With ωB97M-V//PBE0-D3(BJ), we obtain for gaseous SnMe3 a multiplicity of the most stable spin state of 2.
With ωB97M-V//ωB97X-D3(BJ), we obtain for gaseous W(CO)3(PH3)⁻ (anion of: tricarbonyl(phosphine)tungsten) a GS spin multiplicity of 2.
Calculations on gaseous NbI (name: niobium monoiodide) with ωB97M-V//ωB97X-D3(BJ) yield a GS spin multiplicity of 5.
With ωB97M-V//ωB97X-D3(BJ), we obtain for gaseous CClBrI⁺ (cation of: bromochloroiodomethyl radical) a GS spin multiplicity of 1.
Calculations on gaseous HfHCl2⁻ (anion of: dichlorohydridohafnium) with ωB97M-V//ωB97X-D3(BJ) yield a GS spin multiplicity of 1.
Calculations on gaseous Nb(NtBu)(NEt2)⁻ (anion of: (tert-butylimido)(diethylamido)niobium) with ωB97M-V//ωB97X-D3(BJ) (remark: a ground state's spin is unsure; spin-contaminated) yield a GS spin multiplicity of 2.
With ωB97M-V//ωB97X-D3(BJ), we obtain for gaseous Ru(EtCp)Et(CO)⁺ (cation of: carbonyl(ethyl)(ethylcyclopentadienyl)ruthenium) a GS spin multiplicity of 2.
With ωB97M-V//ωB97X-D3(BJ), we obtain for gaseous Ta(NtBu)(NEtMe) (name: (tert-butylimido)(ethylmethylamido)tantalum) a GS spin multiplicity of 1.